Formula  Space group  Method  Remark  Formation energy [eV per atom]
RhNi4Cu4  I4/mmm  HSE06  doubtful: it includes the strain energy of another functional's geometry  0.07
Ba2ZnSb2  Cmc21  r²SCAN  -  -1.02